Computed values

Q: What does vdW-DF-C09 give for Nb3SrBa2O9 (space group Cmmm)?
A: The DOS near E_F (about ±0.4 eV) is 0.243 states/eV per atom.

Q: What does GGA-PBEsol give for Co2UGe2 (space group I4/mmm) (+0.8% biaxial strain in the (001) plane)?
A: The net magnetic moment μ is 0.6 μ_B/atom.

Task: estimate the GGA-PBEsol result for Sc2SSe2 (space group Immm).
Answer: theoretical band gap E_g 0.2 eV

Q: What does r²SCAN give for H4Pb2CuO4I2 (space group P4mm)?
A: The E_f is -1.0 eV/atom.

Q: What does r²SCAN give for Sn2Cr5V (space group P-4m2)?
A: The density ρ is 8.337 g/cm³, the mean nearest-neighbour distance is 2.426 Å, the a-axis length is 4.787 Å, the unit cell dimension c is 4.765 Å and the average Cr-site bond length (first coordination sphere) is 2.761 Å.

Q: What does HSE06+D3(BJ) give for Ti2I3Br3 (space group Amm2) (remark: doubtful: it includes the strain energy of another functional's geometry)?
A: The E_f is -1.4 eV/atom.

Task: estimate the GGA-PBEsol result for Ga2Ni (space group P4/mmm).
Answer: DOS near E_F (about ±0.2 eV) 0.482 states/eV per atom and avg. Fermi velocity v_F 6.730 10⁵ m/s

Q: What does LAK give for HfU2 (space group P6/mmm)?
A: The theoretical band gap E_g is 0.0 eV.